Calculated properties

* initially bare NiSi(010) surface (Pnma, shortest axis b) at an adsorbed F coverage of 3.5 nm⁻², reaction 1/2 F2(g) → F(surface), cell area 1.13 nm²: rev-vdW-DF2//r²SCAN+rVV10 (remark: not checked against measurements; the starting surface has a lower form) mean reaction energy (from zero up to this coverage) -4.36 eV, mean reaction energy (from 0.9 per nm² up to this coverage) -4.35 eV
* initially bare α-MoO3(010) slab carrying 3.1 adsorbed HF per nm², reaction HF(g) → HF(surface, split or whole), cell area 1.29 nm²: HSE06//r²SCAN+rVV10 (remark: not checked against measurements; the slab may be too thin) mean reaction energy (from zero up to this coverage) -0.28 eV, mean reaction energy (from 1.5 per nm² up to this coverage) -0.38 eV
* O-covered Al(100) at a coverage of 18.9 O atoms/nm², starting from the clean surface, reaction O(g) → O(surface), cell area 1.27 nm²: rev-vdW-DF2//r²SCAN+rVV10 (remark: r2SCAN+rVV10 missed its lab check; a rebuilt layer, which a real surface needn't reach) mean reaction energy (from zero up to this coverage) -8.05 eV
* Si(110)-H surface with 1.6 nm⁻² of additional adsorbed H on top of one H per top Si atom, reaction 1/2 H2(g) → H(surface), cell area 1.25 nm²: rev-vdW-DF2//r²SCAN+rVV10 (remark: r2SCAN+rVV10 missed its lab check on metals; a rebuilt layer, which a real surface needn't reach) mean reaction energy (from zero up to this coverage) 0.21 eV
* N-covered Mo(110) at a coverage of 1.2 N atoms/nm², starting from the clean surface, reaction NH3(g) → N(surface) + 3/2 H2(g), cell area 0.84 nm²: rev-vdW-DF2//r²SCAN+rVV10 (remark: r2SCAN+rVV10 missed its lab check) mean reaction energy (from zero up to this coverage) -0.86 eV
* rearranged form of bare C54-TiSi2(001), after adsorbing 0.6 Cl per nm², reaction 1/2 Cl2(g) → Cl(surface), 1.57 nm² cell: r²SCAN+rVV10 (remark: not checked against measurements; a rebuilt layer, which a real surface needn't reach) mean reaction energy (from zero up to this coverage) -2.92 eV
* I-covered Cu(110) at a coverage of 1.4 I atoms/nm², starting from the clean surface, reaction I(g) → I(surface), cell area 0.72 nm²: r²SCAN+rVV10 (remark: this method missed its lab check) mean reaction energy (from zero up to this coverage) -3.31 eV
* OH-terminated α-cristobalite SiO2(101) (4.9 single Si-OH per nm²) after uptake of 2.5 HCl per nm², reaction HCl(g) → HCl(surface, split or whole), cell area 1.63 nm²: RPBE//r²SCAN+rVV10 (remark: not checked against measurements) mean reaction energy (from zero up to this coverage) -0.20 eV, mean reaction energy (from 1.2 per nm² up to this coverage) -0.22 eV
* amorphous HfO2 with 6.7 OH per nm², after adsorbing 0.8 HCl per nm², reaction HCl(g) → HCl(surface, split or whole), 1.20 nm² cell: HSE06//r²SCAN+rVV10 (remark: not checked against measurements; a rebuilt layer, which a real surface needn't reach; one patch of a glass that a learned potential made) mean reaction energy (from zero up to this coverage) -1.24 eV
* hydroxylated α-Al2O3(0001) with 15.3 bridging OH/nm², after adsorption of 0.7 HF/nm², reaction HF(g) → HF(surface, split or whole), cell area 1.37 nm²: HSE06//r²SCAN+rVV10 (remark: not checked against measurements; a rebuilt layer, which a real surface needn't reach) mean reaction energy (from zero up to this coverage) -1.21 eV
* N-covered Ru(0001) at a coverage of 15.9 N atoms/nm², starting from the clean surface, reaction N(g) → N(surface), cell area 0.76 nm²: rev-vdW-DF2//r²SCAN+rVV10 (remark: r2SCAN+rVV10 missed its lab check; a rebuilt layer, which a real surface needn't reach) mean reaction energy (from zero up to this coverage) -5.25 eV
* Cl-covered NiAl(110) at a coverage of 8.7 Cl atoms/nm², starting from the clean surface, reaction 1/2 Cl2(g) → Cl(surface), cell area 0.92 nm²: rev-vdW-DF2//r²SCAN+rVV10 (remark: r2SCAN+rVV10 missed its lab check) mean reaction energy (from zero up to this coverage) -1.99 eV, mean reaction energy (from 4.3 per nm² up to this coverage) -2.06 eV
* restructured a-InGaZnO4 with OH groups after adsorption of 6.9 HF molecules per nm², reaction HF(g) → HF(surface, split or whole), cell area 1.16 nm²: HSE06//r²SCAN+rVV10 (remark: not checked against measurements; a rebuilt layer, which a real surface needn't reach; one patch of a glass that a learned potential made) mean reaction energy (from zero up to this coverage) -1.03 eV, mean reaction energy (from 5.2 per nm² up to this coverage) -0.93 eV
* Cl-covered Ag(100) at a coverage of 0.8 Cl atoms/nm², starting from the clean surface, reaction HCl(g) → Cl(surface) + 1/2 H2(g), cell area 1.33 nm²: r²SCAN+rVV10 (remark: this method missed its lab check) mean reaction energy (from zero up to this coverage) -1.21 eV
* initially bare anatase TiO2(101), after adsorbing 7.8 HBr per nm², reaction HBr(g) → HBr(surface, split or whole), 1.16 nm² cell: r²SCAN+rVV10 (remark: not checked against measurements; a rebuilt layer, which a real surface needn't reach) mean reaction energy (from zero up to this coverage) -0.99 eV, mean reaction energy (from 5.2 per nm² up to this coverage) -0.29 eV
* initially bare cubic TaN(100), after adsorbing 2.6 Cl per nm², reaction 1/2 Cl2(g) → Cl(surface), 0.77 nm² cell: RPBE//r²SCAN+rVV10 (remark: not checked against measurements; the starting surface has a lower form) mean reaction energy (from zero up to this coverage) -2.44 eV, mean reaction energy (from 1.3 per nm² up to this coverage) -2.38 eV